With r²SCAN+rVV10, we obtain for a single Ti adatom on monolayer WS2 under 1.5% of biaxial tension (remark: this method missed its lab check on barriers) a hopping diffusion barrier in the easiest direction of 0.457 eV.
Calculations on K/Nb co-doped perovskite BaTiO3 (1 K_Ba + 1 Nb_Ti per 8 f.u.) (quasi-random site occupation (one cell), zero-stress geometry) with HSE06 on r²SCAN+rVV10 geometries (remark: not checked against measurements) yield an energy relative to 0.875 perovskite BaTiO3 + 0.125 perovskite KNbO3 of 21.1 meV per formula unit.
Calculations on the reaction Hf(NMe2)2* + F* + HNMe2(g) → Hf(NMe2)3* + HF(g) at a top Hf atom (originally bonded to 6 F) on HfF4 (amorphous) (cell area 1.39 nm²) with rev-vdW-DF2//r²SCAN+rVV10 (remark: not checked against measurements; a state may be metastable; one site of one small amorphous model) yield a reaction energy of the ligand's uptake of 1.12 eV.
Calculations on an O atom (neighbours Ga at 1.90 Å (which has 4 O), Ga at 1.98 Å (4 O), Ga at 2.01 Å (4 O); 1.87 Å from the defect) at an O vacancy (charge +2; the missing O was bonded to 3 Ga; nearest metals Ga at 1.8 Å, Ga at 1.9 Å, Ga at 3.3 Å, Ga at 3.5 Å and Ga at 3.6 Å) in amorphous indium gallium oxide with an atomic In:Ga ratio of 1:5 (1 eV broadening, energies calibrated against the measured ZnO peak) with LAK with a full core hole on r²SCAN geometries (remark: not checked against measurements; a learned potential made the glass; includes a lasting rearrangement of the glass) yield a peak cross-section of the O K-edge absorption (1st of 5 peaks) of 2.10 Mb, a peak cross-section of the O K-edge absorption (2nd of 5 peaks) of 0.57 Mb, a peak cross-section of the O K-edge absorption (3rd of 5 peaks) of 0.55 Mb, a peak cross-section of the O K-edge absorption (4th of 5 peaks) of 0.50 Mb and a peak cross-section of the O K-edge absorption (5th of 5 peaks) of 0.48 Mb.
Calculations on Os incorporated on the Ga sublattice in α-GaN (charge 0, spin 1/2, about Cs symmetry, nucleus: Ga with 4 N at 1.94 to 1.97 Å, 3.32 Å from the atom with the most spin, mean of 2 alike) with DD-PBE0 on HSE06 geometries yield a quadrupole coupling eQVzz/h of ⁶⁹Ga of 5.76 MHz and a net spin on the atom (in its Voronoi cell) of 0.005 electrons.
Calculations on a pair made of N incorporated on the O sublattice and Sc incorporated on the Zr sublattice in monoclinic O2Zr (charge -1, spin 1/2, on the O site with 4 Zr at a mean 2.21 Å, about C1 symmetry, nucleus: O with 4 Zr at 2.14 to 2.32 Å, 2.63 Å from the atom with the most spin) with HSE (remark: this charge is never the stable one) yield an isotropic ¹⁷O hyperfine coupling a of -10.2 MHz, an axial ¹⁷O hyperfine coupling b (A∥ = a + 2b) of -4.23 MHz, a quadrupole coupling eQVzz/h of ¹⁷O of -0.71 MHz, a field-gradient asymmetry η of 0.78, a net spin on the atom (in its Voronoi cell) of 0.024 electrons and a net s spin on the atom (in its PAW sphere) of 0.001 electrons.
With B2GP-PLYP-D3(BJ)//ωB97X-D3(BJ), we obtain for gaseous Ti(CF3)4 (name: tetrakis(trifluoromethyl)titanium) (remark: not checked against measurements) a vertical electron affinity of 3.26 eV, an adiabatic electron affinity of 3.95 eV and an anion vertical detachment energy of 4.48 eV.
Calculations on the aqueous oxidation of the Cd-Te bond of Cd(OH)(H2O)2-TeH (a cluster model of CdTe) by H2O2 (3 further explicit waters, etchant at 1 mol/L, multistep oxidation) with LC-ωPBE-D3(BJ)/SMD//B3LYP-D4 (remark: this method missed its lab check; a structure keeps a stray imaginary mode; includes the metal's uptake of water; the metal may hold too few waters) yield a Gibbs energy of the reactant complex relative to the separated reactants (25 °C) of 3.3 kJ/mol, a Gibbs energy of the first transition state relative to the separated reactants (Te-O forms, O-O breaks and H transfer, 25 °C) of 113.9 kJ/mol, a Gibbs energy of the first intermediate relative to the separated reactants (with the bond whole and no new group other than water on the metal after the oxidant has split, 25 °C) of -171.9 kJ/mol, a Gibbs energy of the second transition state relative to the separated reactants (H transfer, 25 °C) of -168.6 kJ/mol, a Gibbs energy of the second intermediate relative to the separated reactants (with the bond whole and no new group other than water on the metal after the oxidant has split, 25 °C) of -166.2 kJ/mol and a Gibbs energy of the third transition state relative to the separated reactants (Cd-O forms, 25 °C) of -157.1 kJ/mol.
With BEEF-vdW on rev-vdW-DF2 geometries, we obtain for an ordered monolayer of the silanetriol C18H40O3Si (O-H* + R-Si(OH)3 → O-Si(OH)2R* + H2O, R = octadecyl) on hydroxylated rutile SnO2(110), with 4.7 terminal OH and 4.7 bridging OH per nm² (3.11 molecules/nm², 2 per cell) (remark: not checked against measurements; sensitive to the slab's thickness; the silanes aren't cross-linked) a reaction energy per molecule (from the uncoated surface and the gas, negative if favourable) of -1.21 eV.
Calculations on the reaction SiH3CH3* → SiH2CH3* + H* on Si-terminated IrSi(011) (axes b < a < c) precovered with 5.1 F per nm² (A = 1.57 nm²) with rev-vdW-DF2 (remark: this method missed its lab check on clean surfaces' barriers) yield a reverse activation barrier from the separately adsorbed products of 1.70 eV.
Calculations on a pair made of Mg incorporated on the Si sublattice and a missing Si atom in 4H-CSi (hk configuration on Si sites, total magnetic moment 2 μ_B for q = -2 and 3 μ_B for q = -3) with HISS (remark: the same atoms are lower as another defect; the spin is unsure; may be a broken-symmetry spin state; the pair isn't bound at some charges; such values missed their lab check) yield a relaxation energy (charge -2, from the geometry of charge -3) of 0.30 eV, a Huang Rhys factor (charge -2, from the geometry of charge -3) of 4.5, an effective phonon energy (charge -2, along the -2/-3 configuration coordinate) of 57 meV, a relaxation energy (charge -3, from the geometry of charge -2) of 0.28 eV, a Huang Rhys factor (charge -3, from the geometry of charge -2) of 4.2 and an effective phonon energy (charge -3, along the -2/-3 configuration coordinate) of 54 meV.
With r²SCAN+rVV10//rev-vdW-DF2, we obtain for the surface reaction W(C2H4)Br_ads → WBr_ads + C2H4_ads over W(110) (remark: this method puts whole depositions too far uphill) a reaction energy (each species adsorbed separately) of 0.30 eV.
With binary-encounter-Bethe (BEB) theory on G0W0 levels//ωB97X-D3(BJ), we obtain for gaseous AlF3 (name: aluminium trifluoride) (remark: not checked against measurements) a total electron-impact ionization cross section at 20 eV of 0.732 Å², a total electron-impact ionization cross section at 30 eV of 2.50 Å², a total electron-impact ionization cross section at 50 eV of 4.41 Å², a total electron-impact ionization cross section at 70 eV of 5.22 Å², a total electron-impact ionization cross section at 100 eV of 5.60 Å² and a total electron-impact ionization cross section at 200 eV of 5.13 Å².
Calculations on Cl diffusion along the Σ5 (001) twist grain boundary in bcc Mo with GGA-PBEsol (remark: the same calculation in r2SCAN missed its lab check) yield an activation energy including any defect formation (along [310]) of 1.47 eV, an activation energy including any defect formation (along [-130]) of 1.47 eV, an activation energy in the easiest direction minus the bulk's of -1.69 eV and an activation energy in the easiest direction minus the bulk's, plus the segregation energy of -3.58 eV.
With RPBE + harmonic transition-state theory on rescaled r²SCAN geometries and vibrations, we obtain for interstitial Br (Br(i)) diffusion in CW (space group No. 187) (Br replacing C at rest, the C atom expelled, fastest in-plane direction of (001), 1 bar HBr + 1 bar H2, ideal dilute solution, no compound phase) (remark: not checked against measurements; the small cell strains the interstitial, raising its energy; the small cell strains the saddle, raising its energy; one saddle of the network is mostly a move of host atoms, with an assumed prefactor; a lower path may have been missed) a log10 of the permeability in atoms/(m s) (100 °C) of -217.5, a log10 of the permeability in atoms/(m s) (400 °C) of -113.2 and a log10 of the permeability in atoms/(m s) (800 °C) of -64.7.
With PBE0-D3(BJ) on r²SCAN+rVV10 geometries, we obtain for one H2O molecule in La2Si2O7 in the amorphous state (lowest-energy interstitial site of one cell, centre 2.52 Å from the nearest pristine host atom, shortest contact with the host H···O 1.66 Å) (remark: not checked against measurements; a learned potential made the glass; for the intact gas, which may also react with the glass) a solution energy (from the free gas, negative if bound) of -1.07 eV.
With HSE06 on r²SCAN geometries, we obtain for an O atom (bonded to 2 In and 2 Zn; 3.35 Å from the defect) at an O vacancy with one H 3.7 Å away (charge -1; as H on metal; the missing O was bonded to 1 In and 2 Zn; the metals nearest to the vacant site are Zn at 1.7 Å, In at 1.8 Å, Zn at 1.8 Å, Zn at 3.0 Å and In at 3.4 Å) in amorphous In-Zn oxide (In:Zn = 2:1) (remark: such values missed their lab check; a learned potential made the glass; it may ionize in a larger cell; metals trap two of the electrons, and in HSE06 such forms are almost never as stable as charge +1; the sign means little, as η is near 1) a quadrupole coupling C_Q of ¹⁷O of 2.43 MHz.
Calculations on BAs (F-43m) with a substitutional selenium concentration of 2.3×10²¹ cm⁻³ (6.25% of the arsenic sublattice) (periodic neutral impurities, r2SCAN lattice of the undoped host, spin-orbit coupling neglected) with HSE06 on r²SCAN geometries (remark: not checked against measurements) yield a band velocity relative to the undoped band's (corrected for the array's band folding, at the Fermi surface) of 0.99, a spectral weight kept by the unfolded band (at the Fermi surface) of 90 %, a share of the band on Se (at the Fermi surface) of 8.3 % and a share of the band on the replaced atom before doping (at the Fermi surface) of 3.5 %.
Calculations on the O atom (of those within 4 Å) whose 1s level changes most at an O vacancy (charge 0) in amorphous indium gallium zinc oxide with an atomic ratio of In:Ga:Zn = 5:1:3 with r²SCAN with a full core hole (remark: such values missed their lab check; a learned potential made the glass; some sites may ionize in a larger cell; some sites aren't minima in HSE06) yield a shift of the centroid of the O K-edge absorption (relative to the same atom without the defect, mean over 21 sites) of -0.03 eV, a shift of the centroid of the O K-edge absorption (relative to the same atom without the defect, lowest of 21 sites) of -0.39 eV, a shift of the centroid of the O K-edge absorption (relative to the same atom without the defect, highest of 21 sites) of 0.21 eV, a scatter (1σ) of the shift of the centroid of the O K-edge absorption (over 21 sites) of 0.18 eV, a shift of the centroid of the O K-edge absorption (relative to the same atom without the defect, mean over the 6 sites where it's bonded to 2 In and 1 Ga) of 0.00 eV and a shift of the centroid of the O K-edge absorption (relative to the same atom without the defect, mean over the 5 sites where it's bonded to 3 In and 1 Zn) of -0.08 eV.
Calculations on the reaction Ni(tmeda)Cl2* → Ni(CH3N(CH2)CH2CH2N(CH3)CH3)Cl2* + H* on Ni/Si-terminated NiSi(111) precovered with 3.9 I per nm² (1.54 nm² cell, tmeda: tetramethylethylenediamine) with rev-vdW-DF2 (remark: this method missed its lab check on clean surfaces' barriers; the barrier may be too high, as the path starts above the reactants' lowest state; the barrier may be too low, as DFT didn't follow the whole path) yield an activation barrier from the adsorbed reactant of 1.85 eV.
With r²SCAN, we obtain for diffusion of the pair of substitutional Sn and a vacancy on Al sites in bulk CsCl-type IrAl (remark: not checked against measurements) a migration barrier of 2.53 eV.
With PBEsol on r²SCAN geometries, we obtain for Ir incorporated on the Nb sublattice in Al3Nb (space group No. 139) (remark: not checked against measurements) a solution energy (against bulk Ir and bulk Nb) of 0.54 eV.
Calculations on the band of the Hf-O stretch of O bonded to three Hf (mixed with the antisymmetric Hf-O stretch of O bonded to three Hf; the lower in wavenumber of 2 such; one mode per cell) at the reacting site after the step O-H* + O-HfCl3* → (O)2HfCl2* + HCl (earlier: HfCl4 binds at O-H and loses Cl as HCl; one surface proton had also moved) on hydroxylated m-HfO2(001) surface at a bridging OH coverage of 7.6 nm⁻² (simulation cell of 1.1 nm²) with rev-vdW-DF2 (remark: the product may have lower forms) yield a mean length of the stretching bonds of 2.165 Å.
Calculations on the reaction Ru(C6H6)(chd)* → Ru(chd)* + C6H6* on Ru(10-15) precovered with 5.9 CO per nm² (1.69 nm² cell, chd: 1,3-cyclohexadiene) with rev-vdW-DF2 (remark: the barrier may be too high, as the path starts above the reactants' lowest state) yield a Ru-C distance in the transition state (breaking bond) of 2.97 Å, a magnitude of the transition state's imaginary frequency (rigid slab) of 93 cm-1, a net Bader charge on the adsorbate in the transition state of -0.16 e and a zero-point correction to the forward barrier of -0.05 eV.
With RPBE on r²SCAN geometries, we obtain for Pt incorporated on the Si sublattice in NiSi2 (space group No. 225) (remark: not checked against measurements; may not be converged with the cell's size) a solution energy (against bulk Pt and bulk Si) of -0.88 eV.
With r²SCAN+rVV10, we obtain for the reaction As-As + HF → As-F + H-As of one molecule with one As-As bond in amorphous As2Se3 (at one 2.52 Å bond picked as typical, with the attacked As bonded to 2 Se and 1 As, and the leaving As to 2 Se and 1 As at angles of 93° and 106° to the bond) (remark: not checked against measurements; a learned potential made the glass) an energy of the molecule beside the bond before it reacts (relative to the free gas and the empty glass) of -0.09 eV.
Calculations on the 6-cation-layer unsupported (101) slab of anatase TiO2 (space group I41/amd) (2×1 cell, bare, 1 Ca and 1 V_O per 39 Å² cell with Ca substituted for Ti, dopants in the outermost cation layer) with one-shot HSE06 on r²SCAN+rVV10 orbitals and geometries (remark: not checked against measurements) yield a solution energy (taking up rock-salt CaO and giving off rutile TiO2) of 0.300 eV per Ca.
With r²SCAN, we obtain for an O atom (of a hydroxyl; neighbours Zn at 2.02 Å (which has 5 O), In at 2.17 Å (6 O), Zn at 2.18 Å (5 O); H at 0.981 Å; 0.98 Å from the defect) at interstitial H (charge +1; as a hydroxyl; nearest metals Zn at 2.4 Å, Ga at 2.4 Å, In at 2.4 Å, Zn at 2.6 Å and In at 2.7 Å) in amorphous indium gallium zinc oxide with an atomic ratio of In:Ga:Zn = 2:1:3 (remark: such values missed their lab check; a learned potential made the glass; includes a lasting rearrangement of the glass) a quadrupole coupling C_Q of ¹⁷O of -4.74 MHz and a field-gradient asymmetry η of 0.73.
With DFT-LDA, we obtain for polar orthorhombic (Pca21) ZrO2 with Er on 6.25% of the cation sites and compensating vacancies on 1.56% of the O sites (biaxially strained (+2%) (001) film, single Zr30Er2O63 SQS, coherent polarization reversal, O-crossing path through Pbcm (cation planes traversed)) (remark: the same calculation in r2SCAN+rVV10 missed its lab check; real films switch at far lower fields) an intrinsic coercive field from the path's steepest slope (forward) of 14.9 MV/cm and an intrinsic coercive field from the path's steepest slope (backward) of 14.1 MV/cm.
Calculations on cerium-doped Hf0.5Zr0.5O2 in the polar Pca2_1 phase, Ce on 12.5% of cation sites (in-plane lattice fixed to the polar phase's (001) plane at 0% biaxial strain, most stable orientation of this phase, one Hf14Zr14Ce4O64 special quasirandom structure) with r²SCAN (remark: not checked against measurements) yield a shortest edge of the pseudocubic cell of 5.105 Å, a middle edge of the pseudocubic cell of 5.138 Å and a longest edge of the pseudocubic cell of 5.305 Å.
Calculations on rutile TiO2 with 1 La for Ti and 1 V for Ti in 16 formula units (lowest arrangement found, stress-free, space group P1, the ideal rutile cell's axes a ≤ b, single domain at 0 K and fixed strain) with r²SCAN+rVV10 with PBEsol's Born charges and ε∞ (remark: this method missed its lab check; the rutile cell is partly reconstructed; the rutile cell can't hold a distortion that may lower it; the cell is polar, so this may be a frozen ferroelectric's response; undoped rutile TiO2 comes out much too soft) yield a mean static permittivity of 138, a static permittivity along a of 111, a static permittivity along b of 108 and a static permittivity along c of 194.
With DD-r²SCAN, we obtain for F on O's site next to N on O's site in HfSiO4 (space group I41/amd) (in its lowest form at each charge) (remark: not checked against measurements) a lowest principal value of the elastic dipole (positive if it expands the crystal) (charge 0) of 1.6 eV, a middle principal value of the elastic dipole (positive if it expands the crystal) (charge 0) of 2.7 eV and a highest principal value of the elastic dipole (positive if it expands the crystal) (charge 0) of 9.8 eV.